HISS gives an yttrium–vacancy defect pair (YZr–VO) in ordered Hf<sub>0.5</sub>Zr<sub>0.5</sub>O<sub>2</sub> (Pc, No. 7) (O site, CN = 1 Hf + 2 Zr, ⟨d⟩ = 2.11 Å, M = 1 μB (q = +2) and 0 μB (q = +1)) a mass-weighted lattice relaxation ΔQ between the +2 and +1 charge states of 3.34 amu^½ Å and a largest single-atom relaxation between charge states +2 and +1 of 0.16 angstrom. LDA predicts that Ti-doped polar orthorhombic Hf<sub>0.5</sub>Zr<sub>0.5</sub>O<sub>2</sub> (Pca2₁) with Ti on 12.5% of cation sites (-2% biaxially strained (001) film, disorder represented by a single Hf<sub>14</sub>Zr<sub>14</sub>Ti<sub>4</sub>O<sub>64</sub> SQS, concerted polarization flip via Pbcm as the oxygens pass between cations from one side of their plane to the other) (remark: the same calculation in r2SCAN+rVV10 missed its lab check; real films switch at far lower fields) has a forward intrinsic coercive field (maximum-slope estimate from the switching path) of 15.0 MV/cm and an intrinsic switching field from the maximum slope of the energy path, backward of 14.9 MV/cm. TASK gives O_i near the a-HfO<sub>2</sub>/a-InGaZnO<sub>4</sub> interface (1.1 Å into the amorphous HfO2 from interface 2, bonded to 1 Hf + 1 O + 1 Zn at charge +2, bonded to 3 Hf at charge -2) (remark: one site in one model; the same calculation in HSE06 missed its lab check) an effective U for charge state -1 of -0.94 eV. r2SCAN ΔSCF predicts that an N atom (bonded to 5 Ti at 2.01 to 2.20 Å; 2.9 Å from the defect's centre; 2.5 Å into the electrode from the electrode's outer plane) at interstitial O (2.4 Å into the electrode from the electrode's outer plane) in a stack of monoclinic HfO2(010) between TiN(001) electrodes with 7.5 more O per nm² (remark: atoms' shifts narrowly missed their lab check; one small model of the interface; includes a wider rearrangement of the stack) has a defect-induced shift in the N 1s binding energy of the same atom of -0.19 eV. ωB97M-V/SMD//B3LYP-D4 gives the aqueous reaction between HF and SiH<sub>3</sub>-Cl that breaks the Si–Cl bond (associative pathway, 3 additional explicit waters, etchant concentration 1 mol/L) (remark: this method missed its lab check) a free energy of activation ΔG<sub>act</sub> (25 °C, max. rise from reactants or any prior minimum) of 27.5 kJ/mol, a common logarithm of the transition-state theory (TST) rate per bond per second in 1 molar etchant at 25 °C of 8.0 and a log_10 of the per-bond second-order Eyring rate constant (M⁻¹ s⁻¹) at 25 °C in the dilute limit of 8.0. r2SCAN gives an aluminum–carbon defect pair (AlSi–CSi) in quartz (silica) (P3<sub>2</sub>21, No. 154) (M<sub>tot</sub> = 1 μ_B at q = 0, M<sub>tot</sub> = 0 μ_B at q = -1) (remark: one vibration describes it poorly; from an extrapolated curve; such values missed their lab check) a HR factor, q = 0, starting at the q = -1 geometry of 27. r2SCAN+rVV10 gives bare SrO-terminated tetragonal SrTiO<sub>3</sub>(001) after adsorption of 7.4 HBr per nm² (lateral cell area of 1.21 nm²) (remark: a rebuilt layer, which a real surface needn't reach) a vacuum-level shift ΔE<sub>vac</sub> from the unmodified surface, with the slab-interior potential as reference of 3.86 eV. r2SCAN predicts that (V_O + S) near the interface of cation-terminated In<sub>0.5</sub>Ga<sub>0.5</sub>As(001) with overlying Al<sub>2</sub>O<sub>3</sub> (0.1 Å inside In<sub>0.5</sub>Ga<sub>0.5</sub>As from interface 1, the cation-terminated top In<sub>0.5</sub>Ga<sub>0.5</sub>As (001) surface capped by Al<sub>2</sub>O<sub>3</sub>) (remark: one site in one model; includes a wider rearrangement of the stack; not checked against measurements) has a detachment energy of sulfur as a free atom, with the charge state staying at 0 of 3.63 eV, a sulfur binding energy referenced to the free atom (Fermi energy at the In<sub>0.5</sub>Ga<sub>0.5</sub>As valence-band maximum, positive if favourable) of 3.63 eV, a BE w.r.t. free S atom (positive = bound, midgap E<sub>F</sub> in In<sub>0.5</sub>Ga<sub>0.5</sub>As) of 3.63 eV and a binding energy relative to an isolated S atom with the Fermi level at the conduction band minimum of In<sub>0.5</sub>Ga<sub>0.5</sub>As (positive = bound) of 3.63 eV. r2SCAN predicts that an aluminum–carbon defect pair (AlZr–CO) in monoclinic zirconium dioxide (P2<sub>1</sub>/c, No. 14) (charge +1, at a 3-fold site of O, C1 symmetry, atom: the defect's Al, with 4 O and 1 C as neighbours) has an Einstein frequency along the stiffest axis (all other atoms fixed) of 536 cm⁻¹, a middle principal Einstein frequency of the atom with the rest of the lattice held fixed of 435 cm⁻¹ and an Einstein wavenumber along the softest principal axis (all other atoms fixed) of 381 cm⁻¹. ωB97M-V without VV10//ωB97X-D3(BJ) gives gaseous VCp(OH) (name: (cyclopentadienyl)(hydroxo)vanadium) (remark: not checked against measurements) a static isotropic electronic polarizability α<sub>iso</sub> of 12.7 Å³. HSE06 gives S on O's site next to interstitial F in monoclinic HfO2 (P21/c) (in its lowest form at each charge) (remark: not checked against measurements) a charge-state +1 relaxation volume, Fermi level pinned to the valence band edge of 14.2 Å³, a ΔV<sub>rel</sub> (q = +1, E<sub>F</sub> = E<sub>C</sub>) of 14.3 Å³, a sensitivity of the defect formation energy to biaxial tensile strain in the (001) plane, charge state +1, electron chemical potential at the VBM of -105 meV/% and a ∂E<sub>form</sub>/∂ε for [100] uniaxial loading with free lateral relaxation, tensile strain positive, charge +1, Fermi energy at the VBM of -68 meV/%. ωB97M-V/SMD//B3LYP-D4 predicts that the aqueous cleavage of the Si-Si bond of Si(NH2)3-SiH3 (a cluster model of silicon-rich nitride) by water (pure water, 3 explicit water molecules added, associative alternative to the lowest pathway identified) (remark: this method missed its lab check) has a free energy of activation ΔG<sub>act</sub> (25 °C, max. rise from reactants or any prior minimum) of 73.8 kJ/mol. LDA + Kubo-Greenwood on PBEsol geometries predicts that chlorine atoms randomly occupying nitrogen lattice sites in TaN (tantalum nitride) (Fm-3m, No. 225) (concentration 24% on the nitrogen sublattice, 12.0 per 100 sites overall, frozen ions, orientationally averaged) (remark: the perfect host distorts too; part may come from the host's own distortion; the lattice partly rebuilt itself on relaxing; a cell changed shape, which a film might not allow; not fully relaxed) has a ρ<sub>0</sub> of 250 μΩ cm and a residual resistivity per unit defect concentration of 21 μΩ cm per % of sites. PBEsol on HSE06 geometries gives a calcium–indium defect pair (CaGa–InGa) in wurtzite gallium nitride (charge +1, spin 1, about Cs symmetry, nucleus: Ga with 4 N at 1.93 to 1.95 Å, 4.67 Å from the atom with the most spin, mean of 2 alike) a spin density integrated over the atom's Voronoi cell of 0.003 electrons. LAK on r2SCAN geometries gives an O atom (bonded to 4 In; 3.90 Å from the defect) at an O vacancy (charge +2; the missing O was bonded to 4 In; nearest metals In at 2.5 Å, In at 2.6 Å, In at 2.7 Å, In at 2.8 Å and Ga at 2.9 Å) in amorphous indium gallium oxide with an atomic In:Ga ratio of 3:1 (remark: such values missed their lab check; a learned potential made the glass) an electric quadrupole coupling constant C_Q of the O-17 nucleus of 2.46 MHz. HSE06 (partly with r2SCAN force constants) + T-matrix and Boltzmann transport gives iron on the indium site (FeIn) in ZnInGaO<sub>4</sub> (indium gallium zinc oxide) (R3m, No. 160) (ordered supercell, q = 0, 5 unpaired spins, defect density 1e20 cm⁻³) (remark: the same calculation in r2SCAN missed its lab check; leaves out scattering by the defect's spin or reorientation; the real, disordered material conducts heat much less well) a mean phonon-defect scattering rate at 3 THz (mass perturbation only) of 11 ns⁻¹.